Computed values

According to DFT-r2SCAN, PdNiPt2O6 [Cmmm] has a largest spin moment on one atom of 1.690 μB.
According to HSEsol, YLuAl2O6 [I-42m] (in the unit cell of LaLuAl2O6) has a calculated band gap of 5.25 eV.